Within HSE06, interstitial Sc (Sc_i) in Si (charge 0, spin 3/2, about Td symmetry, nucleus: Si with 4 Si at 2.35 to 2.36 Å, 5.96 Å from the atom with the most spin, mean of 12 alike) (remark: the ground state is unsure; sensitive to the k-mesh; the isotropic part lacks core polarization) is found to have an A_iso(²⁹Si) of -5.65 MHz and an anisotropic ²⁹Si hyperfine constant b (A∥ = a + 2b) of -0.17 MHz.